DFT results

[HSE06] tetragonal Ca1 Ga1 Ge1 Rh2 [No. 129]: electronic density of states near the Fermi level (within about 0.2 eV) = 0.298 states/eV per atom
[PBEsol] Pd3 Te1, (110) surface slab, approx. thickness 14 Å, Pt instead of the outermost Pd (remark: doubtful: the cells may differ in a second way, such as a distortion that only some of them made, so their differences needn't come from the stated change): electronic density of states near the Fermi level (within about 0.2 eV) = 0.602 states/eV per atom
[r²SCAN] HfZr3Pd2 [P4mm], (110) surface, 7.0 Å film: electronic density of states near the Fermi level (within about 0.2 eV) = 1.107 states/eV per atom
[r²SCAN] Hf4TiN5 [I4/m], (001) surface, 8.9 Å film: electronic density of states near the Fermi level (within about 0.2 eV) = 0.396 states/eV per atom
[PBEsol] monoclinic Mn1 S3 Zr1 [No. 11]: electronic density of states near the Fermi level (within about 0.2 eV) = 0.302 states/eV per atom, electron spin polarization in an energy window around EF = 58.49 %, maximum local spin moment = 3.941 μ_B
[BEEF-vdW] orthorhombic Mg1 N5 Ti4 [No. 71], (001) surface, t_film = 22.4 Å: electronic density of states near the Fermi level (within about 0.2 eV) = 0.407 states/eV per atom
[r²SCAN] Fe2Si [P-62m]: electronic density of states near the Fermi level (within about 0.2 eV) = 0.392 states/eV per atom, electron spin polarization in an energy window around EF = -66.34 %, maximum local spin moment = 2.580 μ_B
[LDA] cubic Al2 Co1 Cu1 [No. 225], (110) surface, t_film = 6.1 Å: electronic density of states near the Fermi level (within about 0.2 eV) = 0.590 states/eV per atom